Simulation summary

With PBEsol ΔSCF on r²SCAN+rVV10 geometries, we obtain for a Cl atom (bonded to Hf; one of 3 alike) of intact adsorbed HfCl4 on adsorbate-free In2O3(111) in the bixbyite structure (coverage 0.56 per nm²) (remark: its lab check passed, but had no case like this; partly dissociated, with a bond stretched by over 18%; at best metastable, as a reacted form is lower) a Cl 2p3/2 binding energy (referenced to the vacuum level of the adsorbate-free surface, calibrated to one measured line) of 203.82 eV.

Calculations on one additional Ar atom incorporated in an amorphous WN matrix (in one cell, at the most stable site, with nearby atoms N 2.53, N 2.57, W 2.65, N 2.73, N 2.75, W 2.82, N 2.90, W 3.25 Å away, without zero-point energy) with RPBE on rescaled r²SCAN geometries (remark: not checked against measurements; a learned potential made the glass) yield an E_sol per atom at the most stable site, Ar gas reference of 4.28 eV.

With HSE06 on r²SCAN geometries, we obtain for a Zn atom (bonded to 4 O; 3.87 Å from the defect) at interstitial H (charge +1; as a hydroxyl; nearest metals Zn at 2.4 Å, Zn at 2.5 Å, Ga at 2.6 Å, Zn at 2.7 Å and Ga at 3.4 Å) in amorphous Ga-Zn-O with Ga:Zn = 1:2 (remark: such values missed their lab check; a learned potential made the glass; includes a lasting rearrangement of the glass) a ⁶⁷Zn quadrupolar coupling constant C_Q of 32.3 MHz.

Calculations on an antiparallel bilayer of GaSe-type InS on ZrSe2 with its upper layer shifted 7/12 of the cell's long diagonal from AbC CbbC stacking (sites lettered from the bottom, anions in capitals, strained to a common lattice, AbC AccA is at 1/3) with r²SCAN+rVV10 (remark: not checked against measurements) yield an energy relative to AbC AccA stacking of 18.78 meV per unit cell, an interlayer spacing d (between the facing atomic planes) of 3.186 Å and a change in electrostatic potential from the bottom vacuum to the top vacuum of -30.9 mV.

Calculations on a Pt atom (bonded to 9 Pt at 2.69 to 2.84 Å; 2.7 Å from the defect's centre; in the electrode's outer plane) at F on O's site (2.4 Å into the monoclinic HfO2(010) from the electrode's outer plane) in a stack of monoclinic HfO2(010) between Pt(111) electrodes with r²SCAN ΔSCF (remark: atoms' shifts narrowly missed their lab check; one small model of the interface) yield a Pt 4f binding energy shift with respect to the average peak position within the electrode without the defect of -0.15 eV.

Calculations on an O atom (bonded to 1 In and 2 Ga; to 1 In, 2 Ga and 1 Zn without the defect; 3.91 Å from the defect) at an O vacancy (charge 0; the missing O was bonded to 2 Ga and 1 Zn; nearest metals Ga at 1.6 Å, Zn at 1.7 Å, Ga at 2.2 Å, Ga at 2.6 Å and In at 3.3 Å) in non-crystalline In–Ga–Zn oxide with [In]:[Ga]:[Zn] = 1:4:1 with r2SCAN (remark: not checked against measurements; a learned potential made the glass; with the core hole its sign may differ) yield an initial-state O 1s core-level binding energy shift relative to the O average in the defect-free film of 0.08 eV and a defect-induced initial-state shift in the O 1s binding energy of the same atom of 0.07 eV.

Calculations on N at the O position paired with Mg at the Hf position in monoclinic hafnium oxide in P2_1/c (charge 0, spin 1/2, on the O site with 3 Hf at a mean 2.08 Å, about C1 symmetry, nucleus: O with 3 Hf at 2.03 to 2.12 Å, 2.63 Å from the atom with the most spin) with HSE06 yield a l = 1 component of the spin population in the atom's PAW sphere of 0.030 electrons.

With r²SCAN+rVV10 on rev-vdW-DF2 geometries, we obtain for an ordered monolayer of the phosphonic acid C6H7O3P (R-PO(OH)2 → RPO3H* + H*, R = phenyl, H* on a surface anion) on unfunctionalized MgO(100) (3.79 molecules per nm², 2 per cell) (remark: this kind of calculation missed its lab check; such changes were mostly too negative; protons moved, so the layer isn't quite the equation's product; the molecules pull a cation off the surface, and may etch it) a work function shift relative to the uncoated surface, from the vacuum potential step in the absence of band bending of -0.63 eV.

Calculations on the reaction Ir(CH2CHCHCH2)* + O* → Ir(CH2CHCHCH)* + OH* on Ir(100) with harmonic transition-state theory on rev-vdW-DF2 (remark: this method missed its lab check on barriers) yield a log10 of the forward rate constant in s⁻¹ at 200 °C, per site at unit coverages of 3.4, a log10 of the forward rate constant in s⁻¹ at 300 °C, per site at unit coverages of 5.0, a log10 of the forward rate constant in s⁻¹ at 400 °C, per site at unit coverages of 6.2 and a log10 of the reverse rate constant in s⁻¹ at 300 °C, per site at unit coverages of 3.7.

With r²SCAN-D4/SMD//B3LYP-D4, we obtain for the aqueous cleavage of the Si-O bond of Si(OH)2-O in the ring Si(OH)2O(SiH2O)2 (a cluster model of strained SiO2) by HF2⁻ with NH4⁺ (3 further explicit waters, etchant at 1 mol/L, its parts already together, associative path) (remark: this method missed its lab check) a ΔG of the reactant complex vs. separated reactants (25 °C) of 2.7 kJ/mol, a relative Gibbs energy of TS1 (Si-F bond forming and H transfer, 25 °C, separated reactants taken as zero) of 31.6 kJ/mol, a Gibbs free energy of the intermediate (adduct) relative to the separated reactants at 25 °C of 18.7 kJ/mol, a ΔG‡ of TS2 (Si–O scission with 2 H transfers, 25 °C) measured from the separated reactants of 41.2 kJ/mol and a Gibbs free energy of the product complex relative to the separated reactants at 25 °C of -11.1 kJ/mol.

Calculations on InAlP2 (P-4m2) with Mg on 3.12% of the Al sites (3.4×10²⁰ cm⁻³) (ordered alloy, periodic array of neutral dopants, at the undoped r2SCAN lattice, no spin-orbit coupling) with TASK on r²SCAN geometries (remark: the same calculation in HSE06 missed its lab check; the band edge that is followed isn't the host's outermost in this method) yield a calculated bandgap shift of the undoped host with the same number of holes and a uniform compensating background of 0.016 eV.

Calculations on a free-standing (001) nanofilm (thickness 0.79 nm) of tetragonal ditungsten nitride in I4_1/amd (12 atomic layers, both faces W-terminated and cut 0.14 Å above the next N layer, 300 K, current along the less conductive in-plane <100> axis) with PBEsol on rescaled r²SCAN geometries (remark: not checked against measurements) yield a conductance per unit width in the ballistic limit of 4.95 G₀/nm, a Sharvin conductance per unit cross section G_Sh/A of 0.490 ×10¹⁵ S/m², a bulk-normalized ballistic conductance per area of 0.535 and a bulk-normalized conductivity (CRTA, same τ as bulk) of 0.404.

Calculations on the ligand transfer F* + TiCl4 → Cl* + TiFCl3, which hands Cl to a top Al atom (originally bonded to 3 O and 3 F; already with 1 Cl in place of as many F) on (0001) surface of fluorinated α-Al2O3, 15.3 F atoms/nm² (1.37 nm² cell) with transition-state theory on HSE06-D3(BJ)//r²SCAN+rVV10 (remark: r2SCAN+rVV10 missed its lab check on barriers; a higher saddle may lie on the way; a surface atom is also pulled from its site; the products lie above the transition state) yield a log10 of the rate of passing over the activation barrier in s⁻¹ per available site, gas reactant at 1 Torr, 150 °C of -18.5, a log10 of the rate of passing over the activation barrier in s⁻¹ per available site, gas reactant at 1 Torr, 250 °C of -14.4, a log10 of the rate of passing over the activation barrier in s⁻¹ per available site, gas reactant at 1 Torr, 350 °C of -11.6, a base-10 logarithm of the forward rate constant in s⁻¹ at 150 °C, with the adsorbed state as the initial state of -13.1, a base-10 logarithm of the forward rate constant in s⁻¹ at 250 °C, with the adsorbed state as the initial state of -8.0 and a base-10 logarithm of the forward rate constant in s⁻¹ at 350 °C, with the adsorbed state as the initial state of -4.6.

With transition-state theory on HSE06-D3(BJ)//r²SCAN+rVV10, we obtain for the etch step (*Ge)(*Si)GeF2 + HF(g) + H2O(g) → (*Ge)GeF3 + *SiH + H2O(g) (HF breaking the Ge-Si back bond, with H2O as the proton's relay; once the site has reacted with 1 HF) on Si0.5Ge0.5(100)-(2×1):H (one H per dimer atom) (at the Ge that starts bonded to F at 1.75, F at 1.77, Si at 2.39 and Ge at 2.43 Å, whose 2.39 Å bond breaks, 1.22 nm² cell) (remark: r2SCAN+rVV10 missed its lab check on barriers; a lower path may exist; one random arrangement of the alloy) a log10 of the forward rate constant (s⁻¹) at 25 °C, starting from the adsorbed reactant of -22.0, a log10 of the forward rate constant (s⁻¹) at 250 °C, starting from the adsorbed reactant of -7.7 and a log10 of the forward rate constant (s⁻¹) at 600 °C, starting from the adsorbed reactant of -0.2.

With r2SCAN, we obtain for Se at the O position in beta-gallium oxide (on the O site with 4 Ga neighbours at a mean 2.01 Å, net spin 0 μB at charge +6 and 1 μB at charge +5) (remark: it has rearranged away from the named sites; one charge is never the lowest (negative U); an unsure charge correction; the host also self-traps holes; from an extrapolated curve; such barriers missed their lab check, and real ones can be far lower) a Marcus hole-capture barrier, q = +5 of 0.32 eV.

Calculations on the reaction N-SiHCl2* + H → N-SiCl2* + H2 (hydrogen abstraction by a radical; following N-H* + SiHCl3 → N-SiHCl2* + HCl; the grafted Si is bonded to one NH of the surface) on β-Si3N4(0001) slab with 6.0 NH2 and 6.0 NH surface sites per nm² (1.50 nm² cell) with RPBE//r²SCAN+rVV10 (remark: not checked against measurements; no other adsorption site was searched) yield an energy of adsorption of the unreacted species (exothermic taken as negative) of 0.11 eV.